DFT results

crystal	symmetry	system	theory	result
W2B	I4/mcm	+0.75% biaxial strain in the (110) plane	PET-OMAD-S (machine-learned potential)	E(ε) − E(0) 2.343 meV atom⁻¹; average in-plane stress (tensile positive) 4.140 GPa
AlWN3	#40	-	r2SCAN	lowest optical-branch frequency at the BZ center (negative for an imaginary mode) 62.03 1/cm; orientationally averaged electronic relative permittivity ε_r,∞ 5.423; orientationally averaged refractive index in the long-wavelength limit 2.329